DFT results

Calculations on a Zn(Si) center in 4H-CSi (4H polytype, charge 0, spin 1, on the hexagonal site of Si, about Cs symmetry, nucleus: C with 3 Si at 1.85 to 1.87 Å and 1 Zn at 2.12 Å, with the most spin) with DD-PBE0 on HSE06 geometries yield an A_iso(¹³C) of 17.4 MHz, a ¹³C anisotropic hyperfine parameter b (A∥ = a + 2b) of 18.2 MHz and an atomic spin population (Voronoi partitioning) of 0.399 electrons.
Calculations on a Cl(C) center in diamond (C) (charge +1, spin 1, about C2v symmetry, nucleus: C with 4 C at 1.53 to 1.56 Å, 2.55 Å from the atom with the most spin, mean of 2 alike) with r2SCAN on HSE06 geometries (remark: in a test radical the isotropic part was over 25% off the all-electron value) yield an A_iso(¹³C) of 8.42 MHz and a ¹³C anisotropic hyperfine parameter b (A∥ = a + 2b) of -0.47 MHz.